Simulation summary

## Ge$_{2}$Nb$_{2}$N$_{5}$ (P6$_{3}$/mmc)
DFT (r2SCAN) results
shear modulus: 76 GPa
Young's modulus: 184 GPa

## ordered InAs$_{0.6}$P$_{0.4}$ (Imm2)
r2SCAN+rVV10 results
shear modulus: 31 GPa
Young's modulus: 79 GPa

## ZrK$_{2}$O$_{3}$ (Cmc2$_{1}$)
DFT (r2SCAN) results
shear modulus: 24 GPa
Young's modulus: 62 GPa

## W$_{2}$NaSbO$_{8}$ (P1)
r2SCAN+rVV10 results
shear modulus: 21 GPa
Young's modulus: 56 GPa

## Zr$_{2}$SrN$_{3}$ (P$\bar{3}$m1)
r2SCAN+rVV10 results
shear modulus: 137 GPa
Young's modulus: 332 GPa

## CrAgP$_{2}$S$_{6}$ (R3)
DFT (r2SCAN) results
shear modulus: 11 GPa
Young's modulus: 31 GPa

## beta-NaFeO2-type CdGeN$_{2}$
DFT (r2SCAN) results
shear modulus: 75.6 GPa
Young's modulus: 196 GPa

## Ag2GeTe2Se (Cmc21)
r2SCAN+rVV10 results
shear modulus: 13 GPa
Young's modulus: 35 GPa

## Ni2HfS4 (I41/a)
DFT (r2SCAN) results
shear modulus: 48 GPa
Young's modulus: 127 GPa

## Al$_{6}$Co$_{5}$Fe$_{5}$Si$_{4}$ (I$\bar{4}$)
DFT-PBEsol results
shear modulus: 147 GPa
Young's modulus: 363 GPa

## Sn$_{2}$InAuZn$_{2}$Te$_{8}$ (C2/m)
r2SCAN+rVV10 results
shear modulus: 13 GPa
Young's modulus: 37 GPa

## Ca2AlO4 (I4/mmm)
DFT (r2SCAN) results
shear modulus: 67 GPa
Young's modulus: 175 GPa